* zinc-blende gallium(III) arsenide, V_Ga-Sn_Ga complex, total spin moment of 2 μB in the 0 charge state and 1 μB in the -1 charge state: HISS (remark: such values missed their lab check) luminescence band width at 0 K for capture of a hole by the defect with charge -1 0.09 eV